1. BaB4S7 (Pmn21): r2SCAN meta-GGA formation energy -0.87 eV/atom
2. gamma-boron, B 1s core electrons: HSE06 hybrid DFT binding energy from the valence band top 187.05 eV
3. dysprosium gallium oxide Dy3GaO6 (Cmc2_1): r2SCAN meta-GGA highest phonon frequency 687 cm-1, highest longitudinal phonon frequency at gamma 687 cm-1, mean phonon frequency 328 cm-1, Debye temperature of the mean phonon frequency 628 K, widest phonon gap 25 cm-1, zero point energy 60.9 meV/atom
4. silver tetrachloroaurate (C2/c), hole transport: r2SCAN + spin-orbit coupling (remark: The undoped crystal's own electrons and holes change the coefficient by 10 μV/K or more up to 10¹⁸ per cm³ at 600 K and up to 10¹⁹ at 900 K, and the second set's often at heavier doping and lower temperature too. Those values, of which some even have their sign reversed, hang on the gap, and on giving electrons and holes the same relaxation time. r2SCAN usually makes a gap too narrow. HSE06 gives these bands a gap of 1.83 eV) Seebeck coefficient at 300 K (doping 1e+18 per cm³) 602 μV/K, Seebeck coefficient at 300 K (doping 1e+19 per cm³) 406 μV/K, Seebeck coefficient at 300 K (doping 1e+20 per cm³) 229 μV/K, Seebeck coefficient at 300 K (doping 1e+21 per cm³) 110 μV/K
5. Y3GeO7 (C2221): r2SCAN meta-GGA volume 12.6 Å³/atom
6. triarsenic acid (P-1): r2SCAN+rVV10 bulk modulus 28 GPa
7. SrCaTi2N4 (P4mm), at 300 K: r2SCAN meta-GGA frequency below which heat is carried (50%) 128 cm-1, frequency below which heat is carried (90%) 533 cm-1
8. Ba2HOBr (P3m1), at 300 K: r2SCAN+rVV10 frequency below which heat is carried in 100 nm grains (50%) 56 cm-1, frequency below which heat is carried in 100 nm grains (90%) 100 cm-1